AgMgSc (space group Pnma) was studied in r2SCAN, where its mean Bader effective charge Q<sub>B</sub> of Sc equals 1.43 e, its mean Bader effective charge Q<sub>B</sub> of Mg equals 1.39 e and its mean Bader effective charge Q<sub>B</sub> of Ag equals -2.83 e.
VSe<sub>2</sub> (space group R3m) was studied in r2SCAN+rVV10, where its m<sub>h</sub> (∥ ab) equals 1.7 m_e and its hole effective mass along c equals 1.6 m_e.
Within r2SCAN+rVV10, USc<sub>2</sub>Cs<sub>3</sub>S<sub>6</sub> (space group C2/m) is found to have a product of resistivity and electron mean free path along the least favourable axis of 716 ×10⁻¹⁶ Ω m² and a transport spin polarization P<sub>t</sub> of 95 %.
Within r2SCAN+rVV10, Sb(CH<sub>3</sub>)(N<sub>3</sub>)<sub>2</sub> (space group P-1) is found to have a formation enthalpy of 0.30 eV per atom.